First-principles data

H4 Mg2 Ni1 (Imm2); r²SCAN; mass that the first step gives off as H2: 3.62 %
Ba2O(OH)2 (C2/m), (20-1) surface; r²SCAN; surface energy: 0.34 J/m²
LiSrPO4 (P61); SCAN; net magnetic moment: 0.00 μB per atom
Al1 In2 Sb3 (I-4m2); r2SCAN+rVV10; bulk modulus: 50 GPa
Cu4 Ni2 P6 Sr3 (Immm); r²SCAN; calculated band gap: 0.00 eV
Be1 Hg3 S4 (I-42m); r²SCAN; calculated band gap: 0.79 eV
P4 S9 (P21/c); HSE; calculated band gap: 3.49 eV
Li3Sc5S8 (R-3m); r²SCAN; shear modulus: 52.9 GPa; Young's modulus: 128 GPa
Hf1 Sb1 Zr1 (Pnma); r²SCAN; bulk modulus: 121 GPa
Zn5SeS4 (P3m1); r2SCAN+rVV10; shear modulus: 33 GPa; Young's modulus: 88 GPa
Ca1 Rh1 Zn3 (P4/nmm); r²SCAN; net magnetic moment: 0.00 μB per atom
Fe3NiAs4 (Pm); r²SCAN; largest atomic moment: 2.16 μB; magnetisation: 0.19 T; size of the spin polarisation at Fermi level: 55 %
Co1 Ge2 Zr1 (Pbam); r²SCAN; largest atomic moment: 1.13 μB; magnetisation: 0.00 T; size of the spin polarisation at Fermi level: 0.00 %; lead of parallel spins over the best other order: -5 meV per magnetic atom
Ni1 O1 Zr3(001) (Cmcm), NSP calculation; r²SCAN; surface energy: 1.87 J/m²
NaMgVO4 (Cmcm); r²SCAN; net magnetic moment: 0.00 μB per atom
P4 Se5(012) (Pna21); r2SCAN+D4; surface energy: 0.19 J/m²